Calculated properties

## strontium nitrate [Pa-3, no. 205]
HSE06+D3 results
elastic stiffness coefficient c<sub>33</sub>: 47.1 GPa
elastic stiffness coefficient c<sub>44</sub>: 18.4 GPa
elastic stiffness coefficient c<sub>66</sub>: 18.4 GPa
experiment: C44 14.32 GPa (single crystal)

## α-chromia, after r2SCAN+U structural relaxation
HSE06 results
calculated E<sub>gap</sub>: 4.55 eV
experiment: band gap 3.4 eV